{"compound": "amorphous Si3N4 film surface with NH2 and NH site densities of 4.3 and 4.3 nm⁻², respectively", "system": "tricarbonyl(1,3-cyclohexadiene)ruthenium adsorbed, lateral cell area: 1.16 nm²", "method": "transition-state theory on optB88-vdW//r²SCAN+rVV10", "remark": "not checked against measurements; one patch of a glass that a learned potential made; the slab has a lower form", "Arrhenius activation energy of molecular desorption (250 °C) [eV]": 0.81, "log10 of the rate constant of molecular desorption in s⁻¹ (150 °C)": 8.1, "log10 of the rate constant of molecular desorption in s⁻¹ (250 °C)": 10.0, "log10 of the rate constant of molecular desorption in s⁻¹ (350 °C)": 11.2, "log10 of the rate constant of molecular desorption in s⁻¹ (450 °C)": 12.1}
{"compound": "non-crystalline HfO2 with 6.7 surface OH groups per square nanometer", "system": "HfI4 adsorbed on a full inhibitor layer of butanethiol (bound by BuSH + OH* → C4H9S* + H2O; 3.3 per nm²), less one molecule per cell,, 1.19 nm² slab cell, gas phase at 10 Pa", "method": "transition-state theory on HSE06-D3(BJ)//r²SCAN+rVV10", "remark": "not checked against measurements; one patch of a glass that a learned potential made; with estimated vibrations", "log10 of the equilibrium fractional coverage by the intact molecule, ignoring reactions (250 °C)": 0.0}
{"compound": "wurtzite Al0.67Sc0.33N with In on 12.5% of the cation sites", "system": "stress-free, one quasi-random Al26Sc16In6N48 cell", "method": "r²SCAN+rVV10", "mean Born effective charge of Al (perpendicular to c) [e]": 2.66, "mean Born effective charge of Al (along c) [e]": 2.73, "mean Born effective charge of Sc (perpendicular to c) [e]": 3.00, "mean Born effective charge of Sc (along c) [e]": 3.29, "mean Born effective charge of In (perpendicular to c) [e]": 2.71, "mean Born effective charge of In (along c) [e]": 3.02}
{"compound": "Ti segregant at the Σ3 (111)[1-10] STGB in bcc W", "system": "areal solute density 1/0.70 nm⁻²", "method": "DFT (r2SCAN)", "remark": "only its sign was checked against measurements", "Rice-Wang change in the work of separation per solute atom (negative if embrittling) (solute at its most stable site on either fracture surface) [eV]": -0.55, "change in the work of separation per area (solute at its most stable site on either fracture surface) [J/m²]": -0.13}